Calculations on Sn2HgZn2Se5 (space group R3m) with SevenNet-l3i5 (machine-learned potential) yield a volume of 30 Å³ per atom.
Calculations on the magnesium mercury zinc oxide MgHgZn2O4 (space group I-42m) with PBEsol yield a density of 6.690 g/cm³, a mean distance to the nearest neighbour of 2.006 Å, a lattice constant a of 4.708 Å, a lattice constant c of 9.401 Å and a mean distance from the Hg site to its 4 nearest neighbours of 2.245 Å.
With r2SCAN, we obtain for the scandium iron antimonide ScFeSb (space group P63mc) (↑↓↑↓ spin stacking of (0001) planes) a net magnetic moment of 0.0 μB per atom.
Calculations on cobalt digermanide (space group I4/mcm) with vdW-DF3-opt2 yield a density of states within about 0.2 eV of the Fermi level of 0.429 states/eV per atom.